When the Sc–N complex (Sc_Al–Nᵢ) in AlN (Cs-symmetric defect, net charge 0) is calculated with PBEsol at r2SCAN's lattice, the bond length r(N–N) in the defect center is 1.356 angstrom.